Simulation summary

- InGa2NiLu3Ge2 (space group #38): BEEF-vdW mean density of states in a window of roughly ±0.4 eV centred on EF 0.421 states/eV per atom